DFT results

crystal & symmetry & case & functional & formation energy [eV] \\
\hline
AgCuSbS4 & Imma & neutral Cu-on-Sb antisite, 28-atom cell, from the pure elements & r²SCAN & 1.28 \\